| Crystal | Symmetry | Functional | Shear modulus [GPa] | Young's modulus [GPa] | Poisson ratio | Density [g/cm³] | Hydrostatic bulk modulus [GPa] | Universal anisotropy index |
|---|---|---|---|---|---|---|---|---|
| tetragonal Pr5B2C5 | P4/ncc | r2SCAN meta-GGA | 58.2 | 145 | 0.25 | 6.24 | 96.6 | 0.19 |